r2SCAN on r2SCAN+rVV10 geometries predicts that intact adsorbed Hf(OMe)4 on Si3N4(0001) (β phase, NH2: 6.0 nm⁻², NH: 6.0 nm⁻²) (surface concentration Γ = 0.67 nm⁻²) has a shift of the vacuum level by the adsorbate (relative to the adsorbate-free surface) of 0.22 eV. B3LYP-D4/C-PCM predicts that the second intermediate in the aqueous cleavage of the Ge-O bond of Ge(OH)2F-OSiH3 (a cluster model of SiGe's oxide) by HF (3 further explicit waters, etchant at 1 mol/L, associative path; at this point: adduct) has a Ge-O distance (bond to the leaving group) of 1.819 Å. DD-PBE0 predicts that oxygen vacancy in amorphous indium–gallium–zinc oxide (In:Ga:Zn atomic ratio 1:3:2) (N = 168 atoms, sample 2) (remark: a learned potential made the glass; not checked against measurements) has a long-range migration barrier from the deepest site (charge +2) of 2.02 eV. HSE06 on r2SCAN geometries predicts that an O atom (bonded to 1 In and 2 Ga; 3.74 Å from the defect) (the lower in coupling of 2 such) at interstitial H (charge +1; as a hydroxyl; nearest metals Ga at 2.3 Å, Ga at 2.3 Å, Ga at 2.5 Å, Ga at 2.9 Å and In at 3.2 Å) in amorphous In-Ga-O with In:Ga = 1:1 (remark: such values missed their lab check; a learned potential made the glass) has a quadrupole coupling C_Q of ¹⁷O of 5.46 MHz. DFT (LDA) predicts that rutile TiO2 with 1 Al for Ti and 1 F for O in 8 formula units (lowest arrangement found, (110) film at -2% biaxial strain, space group Cm, the ideal rutile cell's axes a ≤ b) (remark: the same calculation in r2SCAN+rVV10 missed its lab check; the cell is polar, so this may be a frozen ferroelectric's response; r2SCAN+rVV10 missed a lab check of how strain shifts anatase's soft mode; undoped rutile TiO2 comes out much too soft) has a soft-mode frequency along a of 76 cm-1, a soft-mode frequency along b of 76 cm-1, a soft-mode frequency along c of 288 cm-1, a soft-mode share of the ionic permittivity along a of 0.24, a soft-mode share of the ionic permittivity along b of 0.24 and a soft-mode share of the ionic permittivity along c of 0.54. HSE06 ΔSCF on r2SCAN+rVV10 geometries gives a Cl atom (bonded to Al) of intact adsorbed AlCl3 on α-cristobalite SiO2(101) with 4.9 Q³ silanols/nm² (surface concentration Γ = 0.61 nm⁻²) (remark: not checked against measurements) a core-level Cl 2p3/2 binding-energy shift (relative to Cl bonded to Al in gaseous AlCl3) of -1.69 eV. harmonic transition-state theory on optB88-vdW//rev-vdW-DF2 gives the reaction ring-C5* → CCCCC* on Rh(211) (ring-C5: a ring of bare carbon atoms) (remark: the same calculation in rev-vdW-DF2 missed its lab check on barriers; the surface itself rearranges) a log10 of the forward rate constant in s⁻¹ (200 °C) of 7.5, a log10 of the forward rate constant in s⁻¹ (300 °C) of 8.5 and a log10 of the forward rate constant in s⁻¹ (400 °C) of 9.3. DFT-r2SCAN gives Sb substituting for Si at the coincidence interface of Si-terminated CoSi2(111) with N-terminated WC-type TaN(0001) (one solute atom per 0.86 nm², matched at 7:12 surface cells, rotated by 10.9°, TaN strained by -2.2% and -2.2%) (remark: this method missed its lab check; an idealized interface, with no sites tried inside the TaN; a lower structure may exist; the clean interface may be only metastable; the conductor would break within itself first; the fracture surfaces are metastable) a Rice-Wang change in the work of separation per solute atom (negative if embrittling) (solute on the TaN fracture surface) of -0.55 eV and a change in the work of separation per area (solute on the TaN fracture surface) of -0.10 J/m². DFT-r2SCAN gives monoclinic (P21/c) Hf0.5Zr0.5O2 with Er on 6.25% of the cation sites and compensating vacancies on 1.56% of the O sites (clamped to the polar phase's (001) plane at -2% biaxial strain, in its own lowest orientation, one quasi-random Hf15Zr15Er2O63 cell) (remark: not checked against measurements) a shortest edge of the pseudocubic cell of 4.964 Å, a middle edge of the pseudocubic cell of 5.171 Å and a longest edge of the pseudocubic cell of 5.408 Å. ωB97M-V//r2SCAN+rVV10 predicts that the reaction Co* + 2 Cl* + HI(g) → Co vacancy + CoClI(g) + HCl(g) at a top Co atom (originally bonded to 5 Cl) on (10-14) CoCl2 surface (simulation cell with a 1.49 nm² cross-section parallel to the surface) (remark: r2SCAN+rVV10 missed its lab check on which materials etch) has an overall reaction energy per atom removed of 2.95 eV. r2SCAN with semicore states predicts that a Ga atom (bonded to 4 O at 1.81 to 1.92 Å) in non-crystalline InGaZnO4 (sample 6, generated by quenching, no defect introduced) (remark: such values missed their lab check; a learned potential made the glass) has a quadrupole coupling C_Q of ⁷¹Ga of 20.3 MHz. DFT-r2SCAN predicts that a Cl substitutional on Au in AuAl2 (No. 225) has a relaxation volume (192-site supercell) of 14.9 Å³, a distance from the defect atom to the nearest Al atom of 2.65 Å, a displacement of the Cl defect atom from the center of its site of 0.31 Å and a Bader charge of the Cl defect atom of -1.05 e. rev-vdW-DF2//r2SCAN+rVV10 predicts that the reaction Hf(MeCp)2Me(OMe) → Hf(MeCp)2(OMe)* + Me* (Hf(MeCp)2Me(OMe) = methoxo(methyl)bis(methylcyclopentadienyl)hafnium) at a full inhibitor layer of trimethoxy(propyl)silane (bound by Si(nPr)(OMe)3 → SiC5H13O2* + CH2O* + ½ H2; 2.0 per nm²) on clean tungsten (110) surface (cell footprint 1.48 nm²) (remark: not checked against measurements; an unconfirmed saddle; the inhibitors move aside, over an unknown barrier) has a transition-state energy (relative to the separated reactants) of 1.11 eV, an activation barrier (from the adsorbed state) of 2.13 eV and a shift of the transition-state energy by the inhibitor (inhibited less uninhibited surface, each at its best site) of 3.65 eV. CCSD(T)//PBE0-D3(BJ) predicts that the gas-phase reaction Si(NMe2)3(NEtMe) → Si(NHMe)(NMe2)3 + C2H4 (remark: not checked against measurements) has a reaction enthalpy at 298 K of 78.5 kJ/mol. rev-vdW-DF2 predicts that Al(Me-amd)(CH3) adsorbed on Al/Ni-terminated NiAl(110) (Me-amd: N,N'-dimethylacetamidinate) has a net Bader charge on the adsorbate of 0.46 e, a work function change on adsorption (one adsorbate per 0.94 nm²) of -1.37 eV and a highest harmonic wavenumber of the adsorbate of 3035 cm-1. ωB97M-V//ωB97X-D3(BJ) gives loss of neutral OH from AsO2(OH)⁻ to form AsO2⁻ in the gas phase (remark: not checked against measurements) a dissociation energy at 0 K of 2.00 eV.